{"formula": "LaNiAu2(010)", "sg": "Cmcm, no. 63", "case": "14.6 Å thick", "xc": "vdW-DF3-opt2", "workfunction [eV]": 3.06}
{"formula": "Nb3Al2C", "sg": "P4132", "case": "(001) surface, 5.3 Å film", "xc": "r2SCAN meta-GGA", "workfunction [eV]": 3.79}
{"formula": "BaLa4", "sg": "I4/mmm", "case": "(101) surface, 7.3 Å film", "xc": "HSE06 hybrid DFT", "workfunction [eV]": 2.63}
{"formula": "ZrPd4Al3(10-10)", "sg": "R-3m, no. 166", "case": "6.3 Å thick", "xc": "HSE06 hybrid DFT", "workfunction [eV]": 3.88}
{"formula": "CoPtNi3Al3(110)", "sg": "P4mm, no. 99", "case": "6.0 Å thick", "xc": "r2SCAN meta-GGA", "workfunction [eV]": 4.96}
{"formula": "Ca2CuAl3", "sg": "P63/mmc", "case": "(10-10) surface, 4.8 Å film", "xc": "r2SCAN meta-GGA", "workfunction [eV]": 3.16}
{"formula": "IrIn3(110)", "sg": "Pnma, no. 62", "case": "5.5 Å thick", "xc": "r2SCAN+SOC", "workfunction [eV]": 4.27}
{"formula": "HfCoSi(100)", "sg": "P4/nmm, no. 129", "case": "5.5 Å thick", "xc": "r2SCAN+rVV10", "workfunction [eV]": 4.23}
{"formula": "Cu5Al2Si(100)", "sg": "I4/mmm, no. 139", "case": "9.4 Å thick", "xc": "HSE06 hybrid DFT", "workfunction [eV]": 4.52}
{"formula": "Pd2Cu7(11-20)", "sg": "P-31m, no. 162", "case": "6.8 Å thick", "xc": "BEEF-vdW", "workfunction [eV]": 4.87}
{"formula": "CaAu2GaAl", "sg": "P4/nmm", "case": "(100) surface, 8.6 Å film", "xc": "DFT-LDA", "workfunction [eV]": 4.22}
{"formula": "RhPt3(100)", "sg": "I4/mmm, no. 139", "case": "9.7 Å thick", "xc": "OFR2", "workfunction [eV]": 5.50}